Calculations on Y4Al2O [I4/mmm] with r²SCAN yield a principal component of the electric field gradient at the aluminum site of -0.61 ×10²¹ V/m², an Al quadrupolar asymmetry parameter η_Q of 0.00, a size of the Al NMR quadrupolar coupling C_Q of 2.17 MHz, a highest ν_NQR(Al) of 0.650 MHz, a principal component of the electric field gradient at the oxygen site of 4.47 ×10²¹ V/m² and an O quadrupolar asymmetry parameter η_Q of 0.00.
With r²SCAN, we obtain for FrAsBrF3 [C2/m] an enthalpy of formation of -2.21 eV atom⁻¹.
With r²SCAN, we obtain for RaReF6 [R-3m] an electron DOS effective mass of 10 m_0, an electron effective density of states (Nc) at room temperature of 8.2e+20 per cm³, an energy of the next same-spin conduction band above the lowest conduction band of 0.02 eV, a separation between the spin-up and spin-down conduction band minima of 1.78 eV, an effective mass of holes of 35 m_0 and a m_h* (DOS) of 26 m_0.
Calculations on C₁₂H₁₄AgF₆N₆P [C2/c, No. 15] with r2SCAN+rVV10 yield a principal component of the electric field gradient at the silver site of -24.2 ×10²¹ V/m², an Ag quadrupolar asymmetry parameter η_Q of 0.27, a principal component of the electric field gradient at the phosphorus site of 0.48 ×10²¹ V/m² and a P quadrupolar asymmetry parameter η_Q of 0.46.
With r2SCAN+rVV10, we obtain for TiGaBa₂S₅ [Cmc2₁, No. 36] a centroid of the occupied Ti 3d PDOS (E_VBM = 0) of -2.38 eV, an occupation n_3p per S atom of 5.0 and a centroid of the occupied S 3p PDOS (E_VBM = 0) of -3.32 eV.
With r2SCAN+U, we obtain for Al₂CoLa₃O₉ [P-3m1, No. 164] an occupation n_5d per La atom of 1.1, a centroid of the occupied La 5d PDOS (E_VBM = 0) of -2.75 eV, an occupation n_4f per La atom of 0.2, a centroid of the occupied La 4f PDOS (E_VBM = 0) of -1.70 eV, an occupation n_3d per Co atom of 7.1 and a centroid of the occupied Co 3d PDOS (E_VBM = 0) of -2.08 eV.
Calculations on Sr4P2O [P21/m] with r2SCAN+rVV10 yield an enthalpy of formation of -1.68 eV atom⁻¹.
With r²SCAN, we obtain for AgRhCa₆Sr₂ [Fm-3m, No. 225] a Sr 4d partial density of states at the Fermi level per eV per Sr atom of 0.60, a Ca 3d partial density of states at the Fermi level per eV per Ca atom of 0.33, a Rh 4d partial density of states at the Fermi level per eV per Rh atom of 0.10 and an Ag 4d partial density of states at the Fermi level per eV per Ag atom of 0.017.
Calculations on ScCo4Al3 [P4/mmm] with r²SCAN yield a Bader partial charge averaged over Sc sites of 1.45 e, a Bader partial charge averaged over Co sites of -1.67 e and a Bader partial charge averaged over Al sites of 1.74 e.
With r²SCAN, we obtain for Nb₃TiZr [Cmcm, No. 63] a closest Ti–Nb contact distance of 2.84 angstrom, a nearest-neighbour Nb–Nb distance of 2.87 angstrom and a closest Zr–Nb contact distance of 2.88 angstrom.
Calculations on C₁₈H₂₆Mo₄N₆O₁₄ [P-1, No. 2] with r2SCAN+rVV10 yield an occupation n_2p per C atom of 2.8, a centroid of the occupied C 2p PDOS (E_VBM = 0) of -3.92 eV, an occupation n_2p per O atom of 4.7 and a centroid of the occupied O 2p PDOS (E_VBM = 0) of -2.63 eV.
With r2SCAN+rVV10, we obtain for YLa₃Se₆ [R-3, No. 148] a m_h (∥ ab) of 1.2 m_0 and a hole effective mass along [001] of 3.3 m_0.
Calculations on MoFr₂F₅ [P4/mmm, No. 123] with r2SCAN+U yield a Mo spin moment magnitude (with SOC) of 1.72 μB.
With r²SCAN, we obtain for GaCdBO₄ [I-4, No. 82] a closest B–O contact distance of 1.48 angstrom, a closest Ga–O contact distance of 1.84 angstrom and a closest Cd–O contact distance of 2.20 angstrom.
With r²SCAN, we obtain for Zn₅PdRh₄ [P4/mmm, No. 123] a bare plasma frequency ω_pl of 6.20 eV, an RMS Fermi velocity of 7.53 ×10⁵ m/s, a λ × ρ_0 of 10.0 ×10⁻¹⁶ Ω m², a minimum plasma frequency of 5.36 eV, a maximum plasma frequency of 6.58 eV and a ρλ product along the best axis of 8.51 ×10⁻¹⁶ Ω m².
Calculations on TlKTe₅ [Cm, No. 8] with r2SCAN+rVV10 yield a Bader partial charge averaged over K sites of 0.81 e, a Bader partial charge averaged over Tl sites of 0.49 e and a Bader partial charge averaged over Te sites of -0.26 e.
Calculations on Zn₃Pd₄Zr [R-3m, No. 166] with r²SCAN (remark: metallic, and in good metals electrons carry most of the heat) yield a ratio of bulk modulus to shear modulus of 6.91, a speed of longitudinal sound waves of 4.34 km/s, a speed of sound (transverse waves) of 1.51 km/s, a mean sound speed of 1.72 km/s, a Debye temperature T_D of 207 K and a lower limit of lattice thermal conductivity of 0.67 W/(m K).
With r²SCAN, we obtain for Y6AuZn5 [Cmmm] a Bader partial charge averaged over Y sites of 1.53 e, a Bader partial charge averaged over Au sites of -2.12 e and a Bader partial charge averaged over Zn sites of -1.42 e.
Calculations on MoTiSi₄ [C2/m, No. 12] with r²SCAN yield a reflection dip wavelength λ_dip of 430 nm and a dip reflectivity R_dip of 43 %.
Calculations on GaPdNiLa [P-6m2, No. 187] with r²SCAN yield a σ_abs/V for a small spherical nanoparticle in water at λ = 400–700 nm of 21 μm²/μm³ and a σ_abs/V for a small spherical nanoparticle in water at λ = 700–1350 nm of 7.2 μm²/μm³.
Calculations on C9H16O4 [C2/c] with HSE06 yield a computed direct band gap of 7.00 eV and a computed fundamental gap including spin–orbit effects of 6.97 eV.
Calculations on GaSr₃Sb₃ [Cmce, No. 64] with r2SCAN+rVV10 yield a computed direct band gap of 0.31 eV and a computed fundamental gap including spin–orbit effects of 0.12 eV.
With r²SCAN, we obtain for Pd₄Sr₃As₄ [Pmmm, No. 47] a density of states at the Fermi level of 0.31 per eV per atom.
With r²SCAN, we obtain for In₂PtSr [Cmcm, No. 63] a Sr 4d partial density of states at the Fermi level per eV per Sr atom of 0.34, a Pt 5d partial density of states at the Fermi level per eV per Pt atom of 0.18, an In 5s partial density of states at the Fermi level per eV per In atom of 0.056 and an In 5p partial density of states at the Fermi level per eV per In atom of 0.43.